Simulation summary

one-layer CuInP₂Se₆ sheet adopting the CuInP₂S₆ structure, at +4% biaxial strain, uniform polarization reversal at fixed lattice, at the transition state
functional: r²SCAN+rVV10
remark: not checked against measurements
shortest In-Se distance (In with 6 neighbors): 2.72 Å
longest In-Se distance (In with 6 neighbors): 2.90 Å
shortest Cu-Se distance (Cu with 6 neighbors): 2.39 Å
longest Cu-Se distance (Cu with 6 neighbors): 3.58 Å